Simulation summary

compound  space group  case  method  result
ZrCs2Cl4Br2  C2/m, No. 12  neutral vacancy on the Br sublattice (V_Br), supercell size: 36 atoms  r2SCAN+rVV10  net spin moment of the cell 1 μB; largest spin moment on one atom 0.495 μB
KLaGeSe4  P21  neutral Ge-on-Se antisite (site 1 of 4), 28-atom cell  TASK  net spin moment of the cell 2 μB; largest spin moment on one atom 0.672 μB
SnSi5N8  Pm, No. 6  B substituting for Si (B_Si) (site 5 of 5), 1/10 substitution  LMBJ  net spin moment of the cell 1 μB; largest spin moment on one atom 0.605 μB
wolframite-type TaGaO4  -  Se substituting for Ga (Se_Ga), 1/4 substitution  PBEsol  net spin moment of the cell 1 μB